Simulation summary

We ran HSEsol+SOC on Ti2PdNi3Al2 [P-4m2] (+4.5% shear strain between [001] and [100]) and found that its calculated band gap is 0.00 eV.
We ran DFT (LDA) on LaPdMnGe₂ [I4̄m2, No. 119] (external pressure of 20 GPa) and found that its calculated band gap is 0.00 eV.